Simulation summary

- zinc-blende CdS (F-43m), Li on Cd's site: DFT-HSE06 shortest Li–S bond length, q = +1 2.35 angstrom, lithium displacement from the lattice site in the +1 charge state 0.53 angstrom